DFT results

Calculations on monoclinic TaSi (P2/c) with r2SCAN yield a volume of 15 A^3/atom.
Calculations on rhombohedral Fe₆CN₃ (R3) (no spin) with r2SCAN yield a volume of 9 A^3/atom.
Calculations on monoclinic BaLa₅Ir₃ (C2/m) with r2SCAN yield a volume of 36 A^3/atom.
Calculations on orthorhombic AlBN₂ (Pmc2₁) with r2SCAN yield a volume of 9 A^3/atom.